* nickel monoaluminide (NiAl) [Pm-3m, cubic], bromine hopping between interstitial positions, highest-energy transition state of 3D migration, Br with 2 Ni and 3 Al neighbors, host Al off-site: r2SCAN lower Br vibrational frequency ħω normal to the jump path in a rigid host lattice 33 meV, energy ħω of the higher of the two Br modes transverse to the diffusion path (frozen lattice) 36 meV
* Mo [Im-3m], interstitial Br, another low site, Br next to 8 Mo, 1.76 Å from the nearest ideal Mo site: r2SCAN Br LVM energy (lowest of 3 modes, fixed host) 27 meV, energy quantum of the second-highest of the three localised bromine vibrations with the host held fixed 39 meV, ħω_max of the three Br modes (fixed host) 39 meV